At the DFT (PBE) level, ordered Hf0.5Ti0.5Si2(001) (P2/c, no. 13) (12.1 Å film) (remark: doubtful: it includes the strain energy of another functional's geometry) shows a γ_surf of 1.79 J m-2.
According to PET-OMat-S (machine-learned potential), the (100) surface of LiIr3 (Imm2) (8.0 Å film) has a γ_surf of 2.47 J m-2.
According to r2SCAN meta-GGA, the (11-20) surface of Ca2N (R-3m) (8.9 Å film) has a γ_surf of 0.94 J m-2.
According to SevenNet-l3i5 (machine-learned potential), the (100) surface of FeSbAs (Pmn21) (4.6 Å film) has a γ_surf of 0.88 J m-2.
At the SevenNet-0 (machine-learned potential) level, a (100)-oriented surface of Hf2Si (dihafnium silicide) (I4/mcm, no. 140) (12.9 Å film) shows a γ_surf of 2.41 J m-2.
According to PBE+D3(BJ), wurtzite cadmium telluride(11-20) (9.2 Å film) (remark: doubtful: it includes the strain energy of another functional's geometry) has a γ_surf of 0.34 J m-2.
At the PBE+D2 level, intermetallic CuAl6(100) (C2/m, no. 12) (13.3 Å film) (remark: doubtful: it includes the strain energy of another functional's geometry) shows a γ_surf of 1.29 J m-2.
According to DFT (PBEsol), a (100)-oriented surface of MgGeO3 (magnesium metagermanate) (C2/m, no. 12) (12.4 Å film) has a γ_surf of 0.36 J m-2.
At the SevenNet-0 (machine-learned potential) level, a (101)-oriented surface of europium cobalt arsenide (EuCo2As2) (I4/mmm, no. 139) (11.1 Å film) shows a γ_surf of 0.78 J m-2.
At the PET-OMat-S (machine-learned potential) level, the (100) surface of CoCu (C2/m) (16.4 Å film) shows a γ_surf of 1.76 J m-2.
According to DFT-LDA, ordered Zr0.5Ti0.5Si(100) (Pmn21, no. 31) (3.7 Å film) (remark: doubtful: it includes the strain energy of another functional's geometry) has a γ_surf of 2.23 J m-2.
According to rev-vdW-DF2, intermetallic BaHfZn2(110) (P4/mmm, no. 123) (9.9 Å film) (remark: doubtful: it includes the strain energy of another functional's geometry) has a γ_surf of 0.80 J m-2.
At the AM05 level, intermetallic Ni3Al4(110) (C2/m, no. 12) (10.9 Å film) (remark: doubtful: it includes the strain energy of another functional's geometry) shows a γ_surf of 1.67 J m-2.
According to PET-MAD-S 1.6 (machine-learned potential), TiW2CN2(11-20) (P-6m2, no. 187) (8.6 Å film) has a γ_surf of 3.34 J m-2.
According to DFT (PBE), TiVGeSi3(100) (C2, no. 5) (4.1 Å film) (remark: doubtful: it includes the strain energy of another functional's geometry) has a γ_surf of 1.58 J m-2.
According to DFT (PBEsol), 3R-copper indium oxide(10-10) (4.8 Å film) has a γ_surf of 1.45 J m-2.
According to r2SCAN+rVV10, C40 tantalum disilicide(0001) (P6422, no. 181) (6.6 Å film) (remark: doubtful: it includes the strain energy of another functional's geometry) has a γ_surf of 2.73 J m-2.
According to r2SCAN meta-GGA, a (11-20)-oriented surface of yttrium gold germanide (YAuGe) (P63mc, no. 186) (8.9 Å film) (remark: doubtful: it includes the strain energy of another functional's geometry) has a γ_surf of 1.40 J m-2.
At the DFT (PBE) level, fcc ruthenium(110) (9.4 Å film) shows a γ_surf of 2.83 J m-2.
According to SevenNet-0+D3(BJ) (machine-learned potential), ordered Zr0.5Ti0.5O2(001) (P2/c, no. 13) (7.6 Å film) has a γ_surf of 1.20 J m-2.
At the DFT-LDA level, Sr2OS(11-20) (R-3m, no. 166) (4.0 Å film) shows a γ_surf of 0.79 J m-2.
According to DFT (PBEsol), the (110) surface of HfZrZn (I4mm) (11.4 Å film) has a γ_surf of 1.86 J m-2.
According to DFT-LDA, AlB2-type titanium diboride(11-20) (7.5 Å film) (remark: doubtful: it includes the strain energy of another functional's geometry) has a γ_surf of 4.75 J m-2.
At the r2SCAN meta-GGA level, a (11-20)-oriented surface of GeS (germanium monosulfide) (R3m, no. 160) (15.0 Å film) (remark: doubtful: it includes the strain energy of another functional's geometry) shows a γ_surf of 0.11 J m-2.
At the DFT (PBE) level, ordered Ge0.5Si0.5O2(110) (C2221, no. 20) (5.0 Å film) (remark: doubtful: it includes the strain energy of another functional's geometry) shows a γ_surf of 0.58 J m-2.
According to r2SCAN meta-GGA, the (110) surface of YPdGe (F-43m) (9.1 Å film) (remark: doubtful: it includes the strain energy of another functional's geometry) has a γ_surf of 1.10 J m-2.
According to DFT (PBEsol), a (001)-oriented surface of hübnerite (manganese tungstate) (5.0 Å film) has a γ_surf of 0.86 J m-2.
According to DFT (PBEsol), GaBNSb(11-20) (P3m1, no. 156) (8.6 Å film) has a γ_surf of 0.21 J m-2.
At the PET-OMat-S (machine-learned potential) level, the (11-20) surface of AuAg (R-3m) (4.4 Å film) shows a γ_surf of 0.88 J m-2.
At the PBEsol+D3(BJ) level, wurtzite mercury sulfide(10-10) (14.4 Å film) (remark: doubtful: it includes the strain energy of another functional's geometry) shows a γ_surf of 0.43 J m-2.
At the DFT (PBEsol) level, the (110) surface of β-brass (CuZn) (Pm-3m) (12.4 Å film) shows a γ_surf of 1.41 J m-2.
At the AM05 level, C54 titanium disilicide(010) (6.2 Å film) (remark: doubtful: it includes the strain energy of another functional's geometry) shows a γ_surf of 2.22 J m-2.